Ge<sub>3</sub>O<sub>8</sub>Si (C2/m) was studied in G₀W₀@r2SCAN, where its calculated difference between the direct and fundamental G0W0 band gaps without excitonic effects equals 0.00 eV.
BiTe<sub>6</sub>Tl<sub>9</sub> (I4/m) was studied in r2SCAN+rVV10, where its net spin moment equals 0.00 Bohr magnetons per atom.
AlO<sub>5</sub>ScTi (P2<sub>1</sub>/c) was studied in r2SCAN, where its volume equals 11.3 Å^3/atom.
Within r2SCAN+U, FeGaNiO<sub>5</sub>Zn (P-1) is found to have a mass per unit volume of 5.94 g/cm^3 and an energy relative to the most stable decomposition products of 102 meV atom⁻¹.